First-principles data

According to a photodiode's simulation (drift-diffusion, with HSE06's gap and AMSET on r2SCAN's bands), ordered Ba₀.₅Sr₀.₅O₂ (C2/m, monoclinic) has a photodiode 3 dB bandwidth of 0.67 GHz, a bandwidth-efficiency product of 0.67 GHz, a J_sat of 101.5 A/cm² and a quantum efficiency at a wavelength of 193 nm of 100 %. At the r2SCAN+rVV10 level, SrSbO₂Cl (Cmcm, orthorhombic) shows a heat of formation of -2.39 eV per atom. At the DFT-r2SCAN level, NiCoLa₄ (Pmc2₁, orthorhombic) shows a heat of formation of -0.12 eV per atom. At the DFT-r2SCAN level, CoZrSc₂ (Pnma, orthorhombic) shows a shear modulus G of 31 GPa and a Young's modulus E of 83 GPa. At the DFT-r2SCAN level, a (101)-oriented Ru₄TaSc₃ surface (I4/mmm, tetragonal) shows a surface formation energy of 2.45 J/m^2. At the phonons at Γ and the response to a field (r2SCAN) level, Zn₂MgSe₃ (Cmc2₁, orthorhombic) (temperature: 900, bands: hse06, carriers: electrons, doping: 19) shows a total (electronic + ionic) dielectric constant passed to AMSET of 8.4 and an effective polar-optical-phonon (POP) energy of 33 meV. According to DFT-r2SCAN, Nb₃AgO₈ (Ibam, orthorhombic) has a heat of formation of -2.55 eV per atom. According to DFT-r2SCAN, SnZnSrSe₄ (Ama2, orthorhombic) has a largest principal value of the r2SCAN BTE lattice thermal conductivity tensor at 300 K of 1.78 W/(m·K). According to DFT-r2SCAN, VP₂ (C2/m, monoclinic) has a TD-DFT optical penetration depth δp at λ = 30.4 nm of 55.7 nm, a TD-DFT optical penetration depth δp at λ = 58.4 nm of 12.6 nm, a TDDFT reflectance at 30.4 nm of 0.17 % and a TDDFT reflectance at 58.4 nm of 37.7 %. At the r2SCAN+U with independent particles and r2SCAN+U's gap, where absorption reaches 1 per μm level, VIn₃O₆ (R3̄, rhombohedral) (remark: by direct transitions alone, 1.09 eV above the indirect gap) shows a photon energy at α = 1 × 10⁴ cm⁻¹ of 1.53 eV. At the DFT-r2SCAN level, TcReTi₂ (Fm3̄m, cubic) shows a B0 of 230 GPa. At the DFT-r2SCAN level, HgZr (P4/mmm, tetragonal) shows an energy width of the hyperbolic regime of 0.00 eV, a chroma √(a*² + b*²) of 3, a CIELAB L* of 70, an a* (redness/greenness) of 1, a CIE 1976 colour parameter b* of -3 and a lowest principal plasma energy of 4.13 eV. At the r2SCAN+rVV10 level, ZnSr₂GeSi₂ (Pmm2, orthorhombic) shows a net magnetization of 0.00 μ_B/atom. According to DFT-r2SCAN, Ta₂Se (C2/m, monoclinic) has a heat of formation of -0.48 eV per atom. At the DFT-r2SCAN level, a (401̄)-oriented TlAs surface (C2/m, monoclinic) shows an electron work function of 3.27 eV. At the r2SCAN+rVV10 level, In₂MgGeN₄ (I4̄2m, tetragonal) shows a heat of formation of -0.43 eV per atom. According to Boltzmann transport with scattering in proportion to the density of states (r2SCAN's bands fitted to HSE06's, with spin-orbit coupling), Sr₃P₁₄ (P2₁/c, monoclinic) (temperature: 600, bands: hse06, doping: 19) has a Seebeck coefficient α at 600 K for 10¹⁹ cm⁻³ electron doping with relaxation time τ ∝ 1/DOS of -462 μV K⁻¹ and a Seebeck coefficient at 600 K and a hole concentration of 10¹⁹ cm⁻³ (scattering rate proportional to the DOS) of 513 μV K⁻¹. According to DFT-r2SCAN, Al₂Sc₄O (I4/mmm, tetragonal) has an energy width of the hyperbolic regime of 0.00 eV, a chroma √(a*² + b*²) of 2, a CIELAB L* of 75, an a* (redness/greenness) of 2, a CIE 1976 colour parameter b* of 1 and a solar absorptance of a flat surface of 46 %. According to DFT-r2SCAN, the (011) surface of HfAsSe (Immm) has an electron work function of 5.02 eV. According to DFT-r2SCAN, Zn₄La₃Ge₄ (Immm, orthorhombic) has a heat of formation of -0.69 eV per atom. At the r2SCAN+rVV10 level, AlHo₂S (Cmcm, orthorhombic) shows a shear modulus G of 46 GPa and a Young's modulus E of 116 GPa. According to DFT-HSE06, InCuSeS (I2₁2₁2₁, orthorhombic) has a HSE06 hole complexity factor of 1.4, a mh* in the lightest direction (HSE06) of 0.89 m_0, a mh* in the heaviest direction (HSE06) of 0.90 m_0, a smallest HSE06-calculated vertical energy distance from the hole band to the next band near the VB edge of 0.01 eV, an assured hole complexity factor calculated with the HSE06 hybrid functional of 1.4 and an assured HSE06 hole DOS effective mass of 1.09 m_0. According to r2SCAN+rVV10, a (001)-oriented TaBa₃As₃O surface (Pnma, orthorhombic) has a surface formation energy of 0.43 J/m^2. According to Boltzmann equation in r2SCAN+rVV10, BaLiB₃S₆ (Cc, monoclinic) has a ratio of coherence conductivity κc to total lattice thermal conductivity κL at 300 K (BTE with the r2SCAN functional) of 30.00 %, a ratio of maximum to minimum directional lattice thermal conductivity at 300 K from the Boltzmann transport equation with the r2SCAN functional of 1.90, a lattice thermal conductivity along the least conductive direction at 300 K (BTE, r2SCAN) of 0.41 W/(m·K), an average relative linewidth ⟨Γ/ω⟩ at 300 K from the r2SCAN phonon Boltzmann equation of 7.10 % and an isotropically averaged lattice contribution to the thermal conductivity at 300 K (vdW-corrected r2SCAN) of 1 W/(m·K). At the DFT-r2SCAN level, NbTiO₄ (Cmmm, orthorhombic) shows a B0 of 228 GPa. At the r2SCAN+rVV10 level, the (011) surface of Sn2P2S6 (P21/c) shows an ionization potential (IP) of 5.88 eV. According to DFT-r2SCAN, GaMgAgTe₃ (C222₁, orthorhombic) has a B0 of 42 GPa. At the DFT-r2SCAN level, a (112̄0)-oriented GaInCu₂O₄ surface (P3̄m1, trigonal) shows a surface formation energy of 0.86 J/m^2. According to rev-vdW-DF2, Pd2PtAg (R-3m) has a mean atomic volume of 15.5 Å³/atom. According to r2SCAN+rVV10, CdInAsS (R3m) has a largest principal value of the r2SCAN BTE lattice thermal conductivity tensor at 300 K of 12.88 W/(m·K). At the r2SCAN+DMFT at 600 K with a fixed double counting, paramagnetic, with an assumed rate for phonons level, AlFe₅Mn₂ (I4/mmm, tetragonal) shows a ρ(T = 600 K) calculated within DMFT of 84 micro-ohm cm and a DMFT Seebeck coefficient at 600 K of -0.5 μV K⁻¹. According to DFT-HSE06, HgAg₂SiTe₂Se₂ (C2, monoclinic) has a computed bandgap energy of 0.84 eV.